Computed values

According to SevenNet-0+D3(BJ) (machine-learned potential), C42F28 (P-1) (remark: doubtful: it relaxed to a cell whose proportions differ from the given one's by over 8%) has a lowest optical phonon at the zone centre (negative if imaginary) of 26.78 cm⁻¹.
According to SG4, AgHgLa2 (Fm-3m) has an energy of formation of -0.38 eV/atom.